Relaxed structures from a DFT study of the reaction O-H* + O-SiMe(OMe)2* → (O)2SiMe(OMe)* + MeOH (later ligand exchange; following O-H* + SiMe(OMe)3 → O-SiMe(OMe)2* + MeOH; the grafted Si is bonded to one O of the surface) on amorphous SiO2 with 4.1 OH per nm²

They can include metastable forms, forms that only their symmetry keeps from distorting, and reference structures, such as a clean host or a free molecule. Many lattices were held, and may come from another functional. Learned potentials proposed many of the starting structures, and made any amorphous part.

A slab (3 C, 20 H, 62 O and 30 Si atoms), relaxed in r2SCAN+rVV10 with the first 34 atoms held:
115
Lattice="12.0481 0 0 -0.1842 12.0409 0 0 0 25" pbc="T T F"
H 6.495 8.504 6
H 1.397 2.37 6.221
H 5.891 4.253 6.189
H 11.44 11.547 6.236
O 0.269 11.591 6.618
O 0.771 2.226 6.933
O 8.161 3.645 7.092
H 10.633 4.226 7.212
Si 6.606 3.958 7.436
Si 6.571 8.685 7.449
Si 0.771 0.764 7.654
O 7.192 10.182 7.744
H 2.94 4.14 7.884
Si 9.444 3.98 8.027
O 5.941 2.668 8.148
O 7.549 7.546 8.092
O 5.076 8.57 8.086
O 2.237 0.405 8.21
O 6.488 5.182 8.481
O 9.145 0.083 8.704
O 11.695 0.874 8.784
O 9.067 5.368 8.81
O 3.884 10.753 8.875
O 9.703 2.679 8.951
Si 7.654 6.183 8.968
Si 7.948 10.878 9.001
Si 3.326 0.06 9.347
Si 10.2 1.178 9.301
Si 4.285 9.267 9.312
O 8.806 9.659 9.647
O 2.968 8.441 9.835
O 6.863 11.426 10.101
O 5.329 9.28 10.562
O 2.308 11.819 10.685
Si 3.02 4.296 9.329
O 3.033 5.893 9.442
O 4.473 1.162 9.66
Si 5.367 2.512 9.669
O 4.385 3.743 9.992
O 1.807 3.61 10.164
O 7.329 6.42 10.54
Si 2.863 7.015 10.56
O 6.53 2.615 10.809
O 10.34 1.088 10.904
O 1.414 6.777 11.25
Si 9.2 9.472 11.213
O 11.723 3.263 11.547
O 10.685 10.004 11.483
O 4.141 7.02 11.572
Si 1.289 3.314 11.673
O 9.009 7.96 11.723
Si 7.105 11.482 11.703
O 9.036 3.174 11.777
Si 10.445 2.353 11.923
Si 4.961 8.397 11.907
Si 7.604 2.429 12.015
Si 7.661 7.082 11.972
Si 2.009 0.286 12.142
O 7.952 0.853 12.058
O 8.179 10.355 12.102
O 1.957 1.924 12.225
O 0.325 11.808 12.373
O 6.407 7.996 12.491
O 1.657 4.579 12.66
Si 1.155 6.138 12.719
O 5.853 11.292 12.709
O 3.951 9.248 12.835
Si 11.414 10.594 12.8
O 7.945 6.05 13.179
O 11.673 6.214 13.272
O 0.236 9.342 13.34
O 2.763 11.626 13.272
O 10.713 1.83 13.419
O 7.116 2.764 13.521
O 1.943 7.178 13.704
O 10.326 11.221 13.849
Si 3.368 10.27 13.948
Si 1.16 8.472 14.35
Si 5.956 11.25 14.36
Si 10.303 0.685 14.492
H 8.036 10.423 14.476
O 8.751 0.981 14.848
Si 8.215 6.435 14.75
Si 11.227 6.592 14.806
O 9.707 7.089 14.84
O 7.155 10.258 14.84
O 6.22 0.704 14.92
Si 7.361 1.845 14.868
O 2.28 9.498 14.88
O 4.581 10.646 14.929
H 7.079 8.378 15.109
H 1.659 3.52 15.273
O 7.124 7.44 15.357
O 0.126 7.79 15.401
O 8.188 5.069 15.619
O 11.448 5.269 15.693
O 11.255 0.718 15.783
H 1.807 1.889 15.967
H 7.351 3.702 16.006
H 11.521 1.579 16.168
O 7.185 2.75 16.175
C 1.591 2.933 16.193
H 8.899 4.849 16.256
O 0.261 2.994 16.736
H 2.319 3.3 16.922
Si 11.553 4.413 17.059
O 9.998 4.037 17.394
H 1.374 5.611 18.098
H 10.032 2.112 18.193
H 8.496 2.992 18.312
C 9.578 3.087 18.386
C 0.352 5.354 18.391
H 11.874 6.29 18.597
H 0.405 4.778 19.319
H 9.857 3.435 19.385

A slab (3 C, 20 H, 62 O and 30 Si atoms), relaxed in r2SCAN+rVV10 with the first 34 atoms held:
115
Lattice="12.0481 0 0 -0.1842 12.0409 0 0 0 25" pbc="T T F"
H 6.495 8.504 6
H 1.397 2.37 6.221
H 5.891 4.253 6.189
H 11.44 11.547 6.236
O 0.269 11.591 6.618
O 0.771 2.226 6.933
O 8.161 3.645 7.092
H 10.633 4.226 7.212
Si 6.606 3.958 7.436
Si 6.571 8.685 7.449
Si 0.771 0.764 7.654
O 7.192 10.182 7.744
H 2.94 4.14 7.884
Si 9.444 3.98 8.027
O 5.941 2.668 8.148
O 7.549 7.546 8.092
O 5.076 8.57 8.086
O 2.237 0.405 8.21
O 6.488 5.182 8.481
O 9.145 0.083 8.704
O 11.695 0.874 8.784
O 9.067 5.368 8.81
O 3.884 10.753 8.875
O 9.703 2.679 8.951
Si 7.654 6.183 8.968
Si 7.948 10.878 9.001
Si 3.326 0.06 9.347
Si 10.2 1.178 9.301
Si 4.285 9.267 9.312
O 8.806 9.659 9.647
O 2.968 8.441 9.835
O 6.863 11.426 10.101
O 5.329 9.28 10.562
O 2.308 11.819 10.685
Si 3.021 4.296 9.328
O 3.038 5.894 9.439
O 4.473 1.161 9.659
Si 5.368 2.512 9.67
O 4.385 3.742 9.993
O 1.807 3.612 10.164
O 7.329 6.42 10.54
Si 2.865 7.014 10.558
O 6.531 2.614 10.809
O 10.34 1.088 10.904
O 1.415 6.774 11.245
Si 9.2 9.472 11.213
O 11.723 3.263 11.545
O 10.684 10.005 11.484
O 4.142 7.02 11.571
Si 1.289 3.314 11.672
O 9.009 7.96 11.723
Si 7.105 11.482 11.704
O 9.036 3.174 11.777
Si 10.444 2.353 11.923
Si 4.962 8.397 11.907
Si 7.604 2.428 12.015
Si 7.661 7.082 11.972
Si 2.009 0.286 12.142
O 7.952 0.852 12.06
O 8.177 10.354 12.102
O 1.957 1.924 12.224
O 0.325 11.808 12.373
O 6.408 7.996 12.491
O 1.657 4.578 12.66
Si 1.156 6.137 12.715
O 5.852 11.293 12.709
O 3.952 9.247 12.835
Si 11.413 10.595 12.801
O 7.947 6.051 13.179
O 11.673 6.217 13.264
O 0.233 9.342 13.343
O 2.763 11.625 13.271
O 10.714 1.832 13.418
O 7.117 2.764 13.522
O 1.943 7.179 13.698
O 10.325 11.224 13.85
Si 3.368 10.269 13.948
Si 1.159 8.47 14.349
Si 5.955 11.251 14.36
Si 10.305 0.688 14.493
H 8.035 10.423 14.474
Si 8.216 6.432 14.751
Si 11.231 6.586 14.801
O 9.711 7.081 14.843
O 7.155 10.259 14.839
O 6.222 0.705 14.921
O 8.754 0.984 14.85
Si 7.362 1.846 14.87
O 2.28 9.497 14.879
O 4.58 10.647 14.93
H 7.081 8.378 15.107
H 1.642 3.384 15.229
O 7.128 7.44 15.358
O 0.129 7.784 15.4
O 8.187 5.068 15.621
O 11.461 5.257 15.677
O 11.259 0.722 15.782
H 7.352 3.703 16.008
H 1.878 1.875 16.147
H 11.525 1.58 16.171
O 7.188 2.75 16.177
C 1.606 2.928 16.223
H 8.903 4.847 16.253
O 0.272 2.994 16.756
H 2.313 3.433 16.886
Si 11.562 4.417 17.054
O 10.003 4.047 17.383
H 1.372 5.639 18.09
H 10.013 2.147 18.238
H 8.488 3.048 18.328
C 9.57 3.133 18.402
C 0.352 5.374 18.381
H 11.864 6.306 18.578
H 0.407 4.806 19.314
H 9.851 3.507 19.391

A slab (3 C, 20 H, 62 O and 30 Si atoms), relaxed in r2SCAN+rVV10 with the first 34 atoms held:
115
Lattice="12.0481 0 0 -0.1842 12.0409 0 0 0 25" pbc="T T F"
H 6.495 8.504 6
H 1.397 2.37 6.221
H 5.891 4.253 6.189
H 11.44 11.547 6.236
O 0.269 11.591 6.618
O 0.771 2.226 6.933
O 8.161 3.645 7.092
H 10.633 4.226 7.212
Si 6.606 3.958 7.436
Si 6.571 8.685 7.449
Si 0.771 0.764 7.654
O 7.192 10.182 7.744
H 2.94 4.14 7.884
Si 9.444 3.98 8.027
O 5.941 2.668 8.148
O 7.549 7.546 8.092
O 5.076 8.57 8.086
O 2.237 0.405 8.21
O 6.488 5.182 8.481
O 9.145 0.083 8.704
O 11.695 0.874 8.784
O 9.067 5.368 8.81
O 3.884 10.753 8.875
O 9.703 2.679 8.951
Si 7.654 6.183 8.968
Si 7.948 10.878 9.001
Si 3.326 0.06 9.347
Si 10.2 1.178 9.301
Si 4.285 9.267 9.312
O 8.806 9.659 9.647
O 2.968 8.441 9.835
O 6.863 11.426 10.101
O 5.329 9.28 10.562
O 2.308 11.819 10.685
Si 3.02 4.298 9.33
O 3.035 5.895 9.46
O 4.471 1.161 9.657
Si 5.364 2.51 9.663
O 4.384 3.741 9.993
O 1.804 3.615 10.159
O 7.319 6.453 10.524
Si 2.861 7.022 10.572
O 6.539 2.603 10.783
O 10.349 1.103 10.902
Si 9.186 9.478 11.216
O 1.411 6.791 11.266
O 11.723 3.292 11.545
O 10.664 10.03 11.471
O 4.133 7.035 11.591
Si 1.289 3.327 11.671
O 9.018 7.965 11.742
Si 7.095 11.494 11.708
O 9.032 3.175 11.765
Si 10.449 2.371 11.921
Si 4.981 8.397 11.921
Si 7.604 2.426 11.994
Si 7.684 7.066 11.966
Si 1.996 0.298 12.132
O 7.974 0.854 12.055
O 8.139 10.335 12.104
O 1.958 1.936 12.219
O 0.304 11.842 12.352
O 6.413 7.932 12.527
O 1.68 4.589 12.656
Si 1.157 6.14 12.732
O 5.845 11.348 12.722
Si 11.392 10.631 12.783
O 4.003 9.26 12.874
O 8.025 5.926 13.045
O 11.682 6.178 13.306
O 0.243 9.39 13.305
O 2.741 11.628 13.26
O 10.749 1.828 13.4
O 7.048 2.772 13.473
O 1.916 7.199 13.725
O 10.286 11.242 13.82
Si 3.373 10.295 13.955
Si 1.129 8.512 14.336
H 7.953 10.302 14.354
Si 5.955 11.313 14.38
Si 10.302 0.708 14.478
Si 8.581 5.631 14.532
O 9.251 4.166 14.59
Si 7.37 1.922 14.85
O 6.239 0.769 14.947
O 8.772 1.081 14.867
Si 11.306 6.524 14.871
O 2.276 9.512 14.872
O 7.136 10.322 14.865
O 4.556 10.739 14.943
O 9.708 6.739 14.957
H 2.224 3.701 15.129
O 0.045 7.871 15.364
H 2.327 1.957 15.456
H 9.582 3.882 15.47
O 7.356 5.647 15.615
H 6.785 6.418 15.67
O 11.279 0.71 15.754
O 11.84 5.322 15.798
H 11.815 1.509 15.937
C 2.078 2.927 15.888
H 7.119 3.819 16.024
O 7.196 2.86 16.149
O 0.707 2.883 16.303
H 2.732 3.113 16.744
Si 11.899 4.147 16.9
O 10.361 3.597 17.02
H 10.402 1.709 17.909
H 8.837 2.555 17.894
C 9.91 2.676 18.03
H 1.558 5.153 18.33
C 0.552 4.753 18.487
H -0.06 5.559 18.902
H 10.114 3.084 19.024
H 0.623 3.955 19.23

A slab (3 C, 20 H, 62 O and 30 Si atoms), relaxed in r2SCAN+rVV10 with the first 34 atoms held:
115
Lattice="12.0481 0 0 -0.1842 12.0409 0 0 0 25" pbc="T T F"
H 6.495 8.504 6
H 1.397 2.37 6.221
H 5.891 4.253 6.189
H 11.44 11.547 6.236
O 0.269 11.59 6.618
O 0.771 2.226 6.933
O 8.161 3.645 7.092
H 10.634 4.226 7.212
Si 6.606 3.958 7.436
Si 6.571 8.685 7.449
Si 0.771 0.764 7.654
O 7.192 10.182 7.744
H 2.94 4.14 7.884
Si 9.444 3.98 8.027
O 5.941 2.668 8.148
O 7.549 7.546 8.092
O 5.076 8.57 8.086
O 2.237 0.405 8.21
O 6.488 5.182 8.481
O 9.145 0.083 8.704
O 11.695 0.874 8.784
O 9.067 5.368 8.81
O 3.884 10.753 8.875
O 9.703 2.679 8.951
Si 7.654 6.183 8.968
Si 7.948 10.878 9
Si 3.326 0.06 9.346
Si 10.2 1.178 9.301
Si 4.285 9.267 9.312
O 8.806 9.659 9.647
O 2.968 8.441 9.835
O 6.863 11.426 10.101
O 5.329 9.28 10.562
O 2.308 11.819 10.685
Si 3.02 4.296 9.328
O 3.041 5.894 9.437
O 4.473 1.161 9.66
Si 5.367 2.512 9.67
O 4.383 3.741 9.993
O 1.806 3.614 10.164
O 7.329 6.419 10.54
Si 2.867 7.013 10.557
O 6.529 2.616 10.81
O 10.341 1.087 10.904
O 1.417 6.773 11.242
Si 9.199 9.471 11.213
O 11.723 3.261 11.547
O 10.686 10.001 11.482
O 4.142 7.02 11.571
Si 1.288 3.314 11.672
O 9.007 7.959 11.723
Si 7.106 11.482 11.704
O 9.037 3.174 11.775
Si 10.444 2.351 11.923
Si 4.961 8.397 11.908
Si 7.605 2.429 12.014
Si 7.66 7.082 11.973
Si 2.007 0.286 12.141
O 7.953 0.854 12.056
O 8.179 10.355 12.102
O 1.957 1.924 12.223
O 0.323 11.808 12.369
O 6.407 7.996 12.492
O 1.655 4.578 12.66
Si 1.156 6.137 12.711
O 5.854 11.295 12.712
O 3.953 9.249 12.836
Si 11.417 10.591 12.798
O 7.944 6.051 13.18
O 11.671 6.224 13.253
O 0.241 9.342 13.339
O 2.759 11.623 13.272
O 10.71 1.827 13.418
O 7.122 2.763 13.523
O 1.945 7.176 13.695
O 10.331 11.217 13.849
Si 3.366 10.269 13.949
Si 1.163 8.467 14.347
Si 5.953 11.256 14.362
Si 10.305 0.68 14.49
H 8.036 10.438 14.505
Si 8.219 6.438 14.749
O 8.75 0.966 14.842
Si 11.23 6.588 14.791
O 9.712 7.091 14.835
O 7.149 10.261 14.847
O 6.218 0.71 14.923
Si 7.368 1.842 14.867
O 2.282 9.494 14.881
O 4.577 10.652 14.93
H 7.081 8.38 15.11
H 1.668 3.33 15.269
O 7.13 7.443 15.361
O 0.129 7.782 15.396
O 8.201 5.073 15.622
O 11.456 5.252 15.658
O 11.252 0.717 15.784
H 7.382 3.7 16.006
H 11.496 1.577 16.182
H 1.832 1.82 16.199
O 7.214 2.748 16.177
C 1.593 2.881 16.263
H 8.907 4.881 16.274
O 0.25 2.994 16.765
H 2.299 3.368 16.942
Si 11.583 4.442 17.05
O 10.027 4.113 17.432
H 1.46 5.637 17.984
H 8.607 2.87 18.225
C 0.444 5.41 18.319
H 10.281 2.363 18.541
C 9.607 3.222 18.476
H -0.058 6.363 18.504
H 0.514 4.87 19.267
H 9.59 3.751 19.433

A slab (3 C, 20 H, 62 O and 30 Si atoms), relaxed in r2SCAN+rVV10 with the first 34 atoms held:
115
Lattice="12.0481 0 0 -0.1842 12.0409 0 0 0 27.5" pbc="T T F"
H 6.495 8.504 6
H 1.397 2.37 6.221
H 5.891 4.253 6.189
H 11.44 11.547 6.235
O 0.269 11.591 6.618
O 0.771 2.226 6.933
O 8.161 3.645 7.092
H 10.633 4.226 7.212
Si 6.606 3.958 7.436
Si 6.571 8.685 7.449
Si 0.771 0.764 7.654
O 7.192 10.182 7.743
H 2.94 4.14 7.884
Si 9.444 3.98 8.027
O 5.941 2.668 8.148
O 7.549 7.546 8.092
O 5.076 8.57 8.086
O 2.237 0.405 8.21
O 6.488 5.182 8.481
O 9.145 0.083 8.704
O 11.695 0.874 8.784
O 9.067 5.368 8.81
O 3.884 10.753 8.875
O 9.703 2.679 8.951
Si 7.654 6.183 8.968
Si 7.948 10.878 9
Si 3.326 0.06 9.347
Si 10.2 1.178 9.301
Si 4.285 9.267 9.312
O 8.806 9.659 9.647
O 2.968 8.441 9.835
O 6.863 11.426 10.101
O 5.329 9.28 10.562
O 2.308 11.819 10.685
Si 3.021 4.296 9.328
O 3.037 5.894 9.44
O 4.473 1.161 9.659
Si 5.368 2.512 9.67
O 4.385 3.743 9.993
O 1.808 3.613 10.165
O 7.331 6.42 10.541
Si 2.865 7.014 10.559
O 6.531 2.615 10.808
O 10.34 1.087 10.904
O 1.416 6.776 11.248
Si 9.202 9.473 11.213
O 11.723 3.263 11.544
O 10.687 10.005 11.481
O 4.142 7.02 11.571
Si 1.288 3.316 11.673
O 9.01 7.961 11.724
Si 7.106 11.482 11.703
O 9.038 3.173 11.776
Si 10.445 2.352 11.922
Si 4.962 8.397 11.908
Si 7.605 2.43 12.014
Si 7.663 7.083 11.973
Si 2.009 0.288 12.142
O 7.951 0.853 12.059
O 8.18 10.356 12.102
O 1.957 1.926 12.224
O 0.326 11.809 12.374
O 6.409 7.997 12.491
O 1.654 4.58 12.662
Si 1.155 6.14 12.718
O 5.853 11.29 12.708
O 3.951 9.247 12.835
Si 11.416 10.593 12.799
O 7.947 6.054 13.182
O 11.671 6.223 13.265
O 0.237 9.342 13.339
O 2.765 11.626 13.269
O 10.715 1.829 13.417
O 7.12 2.766 13.521
O 1.944 7.179 13.702
O 10.328 11.22 13.849
Si 3.368 10.27 13.947
Si 1.161 8.472 14.349
Si 5.956 11.251 14.358
Si 10.307 0.683 14.491
H 8.036 10.424 14.48
O 8.755 0.979 14.847
Si 8.216 6.437 14.754
Si 11.229 6.591 14.803
O 9.709 7.089 14.845
O 7.155 10.26 14.843
O 6.223 0.707 14.913
Si 7.366 1.845 14.866
O 2.281 9.499 14.879
O 4.581 10.649 14.928
H 7.079 8.381 15.113
H 1.634 3.394 15.207
O 7.126 7.443 15.363
O 0.128 7.789 15.4
O 8.188 5.072 15.625
O 11.455 5.262 15.678
O 11.259 0.718 15.782
H 7.36 3.7 16.007
H 1.87 1.877 16.11
H 11.527 1.578 16.165
O 7.198 2.747 16.175
C 1.601 2.929 16.197
H 8.904 4.853 16.256
O 0.269 2.993 16.736
H 2.31 3.426 16.863
Si 11.563 4.415 17.049
O 10.006 4.048 17.388
H 1.39 5.613 18.077
H 10.027 2.144 18.232
H 8.496 3.034 18.325
C 9.577 3.127 18.401
C 0.368 5.36 18.374
H 11.895 6.3 18.575
H 0.424 4.792 19.306
H 9.854 3.497 19.392

A slab (3 C, 20 H, 62 O and 30 Si atoms), relaxed in r2SCAN+rVV10 with the first 34 atoms held:
115
Lattice="12.0481 0 0 -0.1842 12.0409 0 0 0 27.5" pbc="T T F"
H 6.495 8.504 6
H 1.397 2.37 6.221
H 5.891 4.253 6.189
H 11.44 11.547 6.235
O 0.269 11.591 6.618
O 0.771 2.226 6.933
O 8.161 3.645 7.092
H 10.633 4.226 7.212
Si 6.606 3.958 7.436
Si 6.571 8.685 7.449
Si 0.771 0.764 7.654
O 7.192 10.182 7.743
H 2.94 4.14 7.884
Si 9.444 3.98 8.027
O 5.941 2.668 8.148
O 7.549 7.546 8.092
O 5.076 8.57 8.086
O 2.237 0.405 8.21
O 6.488 5.182 8.481
O 9.145 0.083 8.704
O 11.695 0.874 8.784
O 9.067 5.368 8.81
O 3.884 10.753 8.875
O 9.703 2.679 8.951
Si 7.654 6.183 8.968
Si 7.948 10.878 9
Si 3.326 0.06 9.347
Si 10.2 1.178 9.301
Si 4.285 9.267 9.312
O 8.806 9.659 9.647
O 2.968 8.441 9.835
O 6.863 11.426 10.101
O 5.329 9.28 10.562
O 2.308 11.819 10.685
Si 3.024 4.292 9.33
O 3.016 5.888 9.461
O 4.473 1.165 9.663
Si 5.372 2.514 9.675
O 4.395 3.751 9.992
O 1.823 3.576 10.155
O 7.315 6.416 10.534
Si 2.853 7.019 10.572
O 6.528 2.62 10.83
O 10.351 1.084 10.901
Si 9.198 9.464 11.212
O 1.409 6.779 11.274
O 11.732 3.268 11.533
O 10.696 9.961 11.479
O 4.133 7.031 11.581
Si 1.298 3.297 11.664
O 9.004 7.95 11.707
Si 7.113 11.489 11.706
O 9.055 3.179 11.765
Si 10.459 2.353 11.91
Si 4.963 8.402 11.912
O 7.976 0.858 12.045
Si 7.627 2.432 12.016
Si 7.654 7.081 11.963
Si 2.003 0.266 12.144
O 8.181 10.356 12.1
O 1.939 1.902 12.233
O 0.33 11.757 12.362
O 6.413 8.009 12.479
O 1.684 4.558 12.645
Si 1.162 6.109 12.736
O 5.863 11.35 12.729
Si 11.438 10.531 12.795
O 3.98 9.259 12.861
O 7.925 6.056 13.17
O 11.688 6.146 13.306
O 2.749 11.608 13.278
O 10.741 1.814 13.398
O 0.247 9.279 13.354
O 7.199 2.755 13.551
O 1.963 7.134 13.724
O 10.362 11.17 13.844
Si 3.364 10.266 13.968
Si 1.167 8.414 14.377
Si 5.946 11.316 14.38
Si 10.389 0.643 14.46
H 8.035 10.525 14.572
Si 8.188 6.502 14.736
O 8.827 0.887 14.829
Si 11.18 6.541 14.823
O 9.694 7.134 14.784
Si 7.49 1.817 14.873
O 2.288 9.461 14.889
O 7.138 10.318 14.866
O 4.564 10.719 14.941
O 6.262 0.77 14.962
H 7.09 8.493 15.046
H 1.779 3.6 15.055
O 7.109 7.552 15.289
O 0.138 7.702 15.419
O 11.375 0.704 15.723
H 7.501 4.564 15.708
O 8.218 5.211 15.683
O 11.252 5.206 15.718
H 11.772 1.56 15.997
C 1.781 3.267 16.096
H 2.344 2.337 16.176
O 7.509 2.739 16.197
O 0.442 3.012 16.539
H 8.394 3.043 16.492
H 2.261 4.027 16.72
Si 11.426 4.195 16.963
O 10.035 3.357 17.22
H 10.413 1.439 17.943
H 0.799 5.759 18.194
C 9.988 2.386 18.284
C -0.054 5.123 18.449
H 8.942 2.241 18.554
H 11.198 5.781 18.81
H 10.534 2.74 19.163
H 0.248 4.467 19.268

A slab (3 C, 20 H, 62 O and 30 Si atoms), relaxed in r2SCAN+rVV10 with the first 34 atoms held:
115
Lattice="12.0481 0 0 -0.1842 12.0409 0 0 0 27.5" pbc="T T F"
H 6.495 8.504 6
H 1.397 2.37 6.221
H 5.891 4.253 6.189
H 11.44 11.547 6.235
O 0.269 11.591 6.618
O 0.771 2.226 6.933
O 8.161 3.645 7.092
H 10.633 4.226 7.212
Si 6.606 3.958 7.436
Si 6.571 8.685 7.449
Si 0.771 0.764 7.654
O 7.192 10.182 7.743
H 2.94 4.14 7.884
Si 9.444 3.98 8.027
O 5.941 2.668 8.148
O 7.549 7.546 8.092
O 5.076 8.57 8.086
O 2.237 0.405 8.21
O 6.488 5.182 8.481
O 9.145 0.083 8.704
O 11.695 0.874 8.784
O 9.067 5.368 8.81
O 3.884 10.753 8.875
O 9.703 2.679 8.951
Si 7.654 6.183 8.968
Si 7.948 10.878 9
Si 3.326 0.06 9.347
Si 10.2 1.178 9.301
Si 4.285 9.267 9.312
O 8.806 9.659 9.647
O 2.968 8.441 9.835
O 6.863 11.426 10.101
O 5.329 9.28 10.562
O 2.308 11.819 10.685
Si 3.016 4.301 9.329
O 3.018 5.897 9.459
O 4.471 1.163 9.658
Si 5.361 2.515 9.663
O 4.385 3.75 9.989
O 1.807 3.604 10.156
O 7.323 6.413 10.539
Si 2.851 7.021 10.575
O 6.534 2.615 10.789
O 10.353 1.1 10.901
Si 9.197 9.476 11.218
O 1.408 6.788 11.283
O 11.732 3.291 11.542
O 10.674 10.018 11.512
O 4.134 7.031 11.582
O 9.04 3.195 11.742
Si 1.301 3.324 11.672
O 9.005 7.958 11.712
Si 7.11 11.494 11.704
Si 10.452 2.379 11.901
Si 4.966 8.4 11.913
O 7.977 0.863 12.036
Si 7.618 2.436 11.979
Si 7.664 7.076 11.967
Si 2.013 0.294 12.141
O 8.168 10.352 12.108
O 1.957 1.928 12.214
O 0.332 11.81 12.378
O 6.411 7.983 12.499
O 1.695 4.583 12.652
O 5.868 11.339 12.729
Si 1.184 6.132 12.758
Si 11.42 10.605 12.822
O 3.987 9.267 12.855
O 7.959 6.031 13.167
O 2.778 11.638 13.26
O 10.696 1.859 13.396
O 11.721 6.156 13.367
O 0.234 9.346 13.36
O 7.118 2.776 13.481
O 1.968 7.2 13.715
O 10.356 11.257 13.887
Si 3.382 10.294 13.954
Si 1.18 8.486 14.364
Si 5.963 11.283 14.38
Si 10.308 0.731 14.486
H 8.015 10.378 14.466
Si 8.305 6.432 14.713
O 9.713 7.262 14.7
Si 7.362 1.879 14.834
Si 11.207 6.656 14.844
O 8.753 1.024 14.85
O 2.295 9.522 14.881
O 7.141 10.269 14.864
O 4.581 10.693 14.943
O 6.232 0.739 14.953
H 7.014 8.211 15.217
O 7.148 7.276 15.437
O 0.157 7.807 15.426
O 8.586 5.077 15.591
O 11.26 0.859 15.78
H 7.511 3.772 15.905
O 11.16 5.41 15.875
O 7.176 2.871 16.091
H 11.204 1.735 16.193
Si 9.848 4.833 16.661
O 10.11 3.238 16.863
H 9.276 1.522 17.629
H 6.57 3.309 17.832
C 9.641 2.481 17.997
H 9.407 6.784 18.048
C 9.477 5.707 18.229
H 8.83 2.995 18.516
H 8.519 5.372 18.637
H 10.479 2.314 18.678
O 6.579 3.725 18.707
H 10.256 5.54 18.977
H 4.946 2.584 19.343
C 5.98 2.821 19.622
H 6.544 1.882 19.7
H 5.973 3.302 20.6

A slab (3 C, 20 H, 62 O and 30 Si atoms), relaxed in r2SCAN+rVV10 with the first 34 atoms held:
115
Lattice="12.0481 0 0 -0.1842 12.0409 0 0 0 27.5" pbc="T T F"
H 6.495 8.504 6
H 1.397 2.37 6.221
H 5.891 4.253 6.189
H 11.44 11.547 6.235
O 0.269 11.591 6.618
O 0.771 2.226 6.933
O 8.161 3.645 7.092
H 10.633 4.226 7.212
Si 6.606 3.958 7.436
Si 6.571 8.685 7.449
Si 0.771 0.764 7.654
O 7.192 10.182 7.743
H 2.94 4.14 7.884
Si 9.444 3.98 8.027
O 5.941 2.668 8.148
O 7.549 7.546 8.092
O 5.076 8.57 8.086
O 2.237 0.405 8.21
O 6.488 5.182 8.481
O 9.145 0.083 8.704
O 11.695 0.874 8.784
O 9.067 5.368 8.81
O 3.884 10.753 8.875
O 9.703 2.679 8.951
Si 7.654 6.183 8.968
Si 7.948 10.878 9
Si 3.326 0.06 9.347
Si 10.2 1.178 9.301
Si 4.285 9.267 9.312
O 8.806 9.659 9.647
O 2.968 8.441 9.835
O 6.863 11.426 10.101
O 5.329 9.28 10.562
O 2.308 11.819 10.685
Si 3.021 4.296 9.329
O 3.036 5.894 9.44
O 4.473 1.162 9.659
Si 5.368 2.512 9.67
O 4.385 3.743 9.993
O 1.807 3.613 10.165
O 7.332 6.421 10.54
Si 2.866 7.014 10.559
O 6.531 2.614 10.808
O 10.341 1.088 10.904
O 1.417 6.777 11.249
Si 9.203 9.472 11.212
O 11.723 3.264 11.548
O 10.689 10.007 11.477
O 4.144 7.019 11.57
Si 1.289 3.316 11.673
O 9.012 7.961 11.724
Si 7.107 11.48 11.703
O 9.037 3.173 11.777
Si 10.445 2.352 11.924
Si 4.964 8.396 11.907
Si 7.605 2.428 12.015
Si 7.665 7.083 11.974
Si 2.011 0.288 12.142
O 7.952 0.852 12.06
O 8.181 10.355 12.101
O 1.958 1.926 12.224
O 0.327 11.81 12.377
O 6.41 7.995 12.492
O 1.658 4.58 12.662
Si 1.158 6.14 12.719
O 5.855 11.285 12.708
O 3.951 9.246 12.834
Si 11.415 10.594 12.797
O 7.952 6.052 13.181
O 11.675 6.219 13.269
O 0.237 9.341 13.335
O 2.769 11.628 13.269
O 10.714 1.828 13.418
O 7.119 2.763 13.522
O 1.946 7.179 13.703
O 10.322 11.218 13.842
Si 3.37 10.27 13.945
Si 1.161 8.474 14.347
Si 5.96 11.245 14.358
Si 10.307 0.681 14.49
H 8.038 10.415 14.475
Si 8.222 6.425 14.755
Si 11.238 6.589 14.808
O 7.158 10.253 14.841
O 6.225 0.7 14.913
O 8.757 0.981 14.853
Si 7.364 1.841 14.867
O 9.715 7.074 14.853
O 2.28 9.502 14.877
O 4.584 10.643 14.927
H 7.082 8.366 15.118
H 1.712 3.478 15.172
O 7.13 7.428 15.366
O 0.129 7.795 15.4
O 8.193 5.057 15.62
O 11.487 5.267 15.687
O 11.265 0.707 15.777
H 1.912 1.882 15.936
H 7.353 3.696 16.011
H 11.575 1.566 16.133
C 1.663 2.928 16.116
O 7.182 2.744 16.176
H 8.926 4.81 16.221
O 0.331 2.969 16.654
H 2.379 3.348 16.827
Si 11.592 4.36 17.019
O 10.038 3.947 17.313
H 10.054 2.037 18.144
H 1.388 5.51 18.156
H 8.532 2.939 18.264
C 9.615 3.021 18.326
C 0.355 5.25 18.406
H 11.877 6.182 18.63
H 9.908 3.382 19.316
H 0.375 4.641 19.313
